{"formula": "ordered Sn0.1Ge0.3Si0.6", "sg": "I-4m2", "case": "-1% uniaxial strain along [110]", "xc": "PBE0", "average volume per atom [Å3/atom]": 22}
{"formula": "Mg5S3SeTe", "sg": "R3m", "xc": "DFT-PBEsol", "m_h* (harmonic average over directions) [m0]": 0.448}
{"formula": "Sc3CoAl4", "sg": "Im-3m", "xc": "DFT (LDA)", "N(E) within ~0.4 eV of E_F [states/eV per atom]": 0.930, "spin polarization ratio near the Fermi energy [%]": -19.95, "max. atomic spin moment m_s [μ_B]": 0.583}
{"formula": "3C-silicon carbide", "sg": "F-43m", "case": "+1% biaxial strain in the (111) plane", "xc": "DFT-PBEsol", "calculated band gap [eV]": 1.2, "expt.": "unstrained SiC (3C, F-43m): band gap = 2.39 eV"}